Calculations on triclinic Ag2Br8KNb (space group P-1, triclinic) with r2SCAN+rVV10 yield an energy above hull of 61 meV/atom, a cohesive energy of 3.08 eV/atom and a density of 4.50 g/cm³.